DFT-PBE gives Mn7FeNi8 (Fmmm, #69) a total magnetic moment per atom of 2.15 μ_B/atom.
DFT-HSE06 gives a two-dimensional crystal of BiAsSeTe2 a calculated band gap of 0.92 eV.